First-principles data

vdW-DF3-opt2 run on monoclinic Cu3Au2Sn (C2, no. 5) finished: ΔHf = 0.00 eV per atom
hybrid DFT (HSE06) run on orthorhombic CdVO3 (Pnma, no. 62), (100)-oriented surface, 14.3 Å film finished: γ_surf = 0.65 J/m^2
DD-RSH-CAM run on orthorhombic CaAg2GeF8 (Cmmm, no. 65), neutral Ge-on-Ag antisite, 24-atom cell finished: theoretical HOMO-LUMO gap = 4.265 eV, net spin magnetization integrated over the cell = 1 Bohr magnetons, largest on-site spin moment = 0.263 Bohr magnetons
DFT (PBEsol) run on monoclinic Ni5As (C2/m, no. 12), (110)-oriented surface, 8.1 Å film finished: γ_surf = 1.84 J/m^2
hybrid DFT (HSE06) run on Ti5Pd (Cmmm), W substituting for Ti (site 2 of 3), 1 in 20 finished: N(E) within ~0.4 eV of EF = 0.781 states/eV per atom
SOGGA run on trigonal Ga3N2As (P3m1, no. 156), Cd replacing Ga (site 3 of 6), 1 in 18 finished: N(E) within ~0.4 eV of EF = 0.076 states/eV per atom
hybrid DFT (HSE06) run on tetragonal Li2PbGeSe4 (I-42m, no. 121) finished: ΔHf = -0.82 eV per atom
BEEF-vdW run on orthorhombic MoRh2 (Pnma, no. 62), (100)-oriented surface, 4.7 Å film finished: workfunction = 4.93 eV